Computed values

La<sub>4</sub>Ag<sub>3</sub>In in R-3m, #166
functional: r2SCAN meta-GGA
reflectance at 450 nm: 49 %
reflectance at 550 nm: 54 %
reflectance at 633 nm: 52 %
reflectance at 650 nm: 53 %

NpIr<sub>2</sub>B<sub>2</sub>C in I4/mmm, #139
functional: r2SCAN meta-GGA
reflectance at 450 nm: 50 %
reflectance at 550 nm: 48 %
reflectance at 633 nm: 50 %
reflectance at 650 nm: 51 %

Sc<sub>4</sub>Ge<sub>2</sub>C in I4/mmm, #139
functional: r2SCAN meta-GGA
reflectance at 450 nm: 43 %
reflectance at 550 nm: 48 %
reflectance at 633 nm: 49 %
reflectance at 650 nm: 49 %

SrPd<sub>3</sub>B in Pm-3m, #221
functional: r2SCAN meta-GGA
reflectance at 450 nm: 45 %
reflectance at 550 nm: 59 %
reflectance at 633 nm: 52 %
reflectance at 650 nm: 51 %

KCu<sub>6</sub>P<sub>2</sub> in P4/mmm, #123
functional: r2SCAN meta-GGA
reflectance at 450 nm: 41 %
reflectance at 550 nm: 39 %
reflectance at 633 nm: 39 %
reflectance at 650 nm: 40 %

Cu<sub>5</sub>Zn in C2/m, #12
functional: r2SCAN meta-GGA
reflectance at 450 nm: 57 %
reflectance at 550 nm: 69 %
reflectance at 633 nm: 83 %
reflectance at 650 nm: 86 %

YPdAu in I4mm, #107
functional: r2SCAN meta-GGA
reflectance at 450 nm: 40 %
reflectance at 550 nm: 34 %
reflectance at 633 nm: 41 %
reflectance at 650 nm: 44 %

Ba<sub>2</sub>Au<sub>4</sub>InBi<sub>3</sub> in P-4m2, #115
functional: r2SCAN+rVV10
reflectance at 450 nm: 48 %
reflectance at 550 nm: 54 %
reflectance at 633 nm: 53 %
reflectance at 650 nm: 53 %

LaOsGeSi in P21/m
functional: r2SCAN meta-GGA
reflectance at 450 nm: 44 %
reflectance at 550 nm: 44 %
reflectance at 633 nm: 43 %
reflectance at 650 nm: 43 %

Sc<sub>2</sub>NiZnC in P4/mmm, #123
functional: r2SCAN meta-GGA
reflectance at 450 nm: 47 %
reflectance at 550 nm: 49 %
reflectance at 633 nm: 44 %
reflectance at 650 nm: 43 %

NbW<sub>6</sub>Mo in P4/mmm, #123
functional: r2SCAN meta-GGA
reflectance at 450 nm: 53 %
reflectance at 550 nm: 56 %
reflectance at 633 nm: 58 %
reflectance at 650 nm: 58 %

Y<sub>6</sub>PTe<sub>5</sub> in C2/m, #12
functional: r2SCAN+rVV10
reflectance at 450 nm: 19 %
reflectance at 550 nm: 19 %
reflectance at 633 nm: 29 %
reflectance at 650 nm: 32 %

Fe6Ga in R-3m
functional: r2SCAN meta-GGA
reflectance at 450 nm: 49 %
reflectance at 550 nm: 53 %
reflectance at 633 nm: 56 %
reflectance at 650 nm: 56 %

Sr<sub>2</sub>MgAu<sub>4</sub>Ga<sub>3</sub> in P-4m2, #115
functional: r2SCAN meta-GGA
reflectance at 450 nm: 64 %
reflectance at 550 nm: 68 %
reflectance at 633 nm: 71 %
reflectance at 650 nm: 71 %

WMo<sub>2</sub> in Fmmm, #69
functional: r2SCAN meta-GGA
reflectance at 450 nm: 59 %
reflectance at 550 nm: 58 %
reflectance at 633 nm: 58 %
reflectance at 650 nm: 58 %

ScRh<sub>3</sub>Si<sub>2</sub> in Imma, #74
functional: r2SCAN meta-GGA
reflectance at 450 nm: 45 %
reflectance at 550 nm: 50 %
reflectance at 633 nm: 55 %
reflectance at 650 nm: 54 %